r²SCAN+U gives the (021) surface of BaW2O6 in C2/m (remark: perhaps lowered by a distortion) a surface energy of 0.6 J/m². r2SCAN meta-GGA gives an InCuCo2Hf3Sb2(101) slab in Imm2 (nonmagnetic calculation) (remark: may be polar) a surface energy of 1.8 J/m². r2SCAN meta-GGA gives a Sc8Rb3S12(0001) slab in P-3m1 a surface energy of 0.4 J/m². r²SCAN+rVV10 predicts that a PtNiNaSi3(0001) slab in P-3m1 (nonmagnetic calculation) has a surface energy of 0.2 J/m². r2SCAN meta-GGA gives the (0001) surface of Zr4GaPb2N2 in P3m1 a surface energy of 0.1 J/m². r²SCAN+rVV10 predicts that an In6Pd4RhLi5(110) slab in F-43m has a surface energy of 1.1 J/m². r²SCAN+rVV10 gives an AuCs2N3(102) slab in P4/mbm a surface energy of 0.3 J/m². r2SCAN meta-GGA gives a RuV3(111) slab in Fm-3m a surface energy of 3.3 J/m².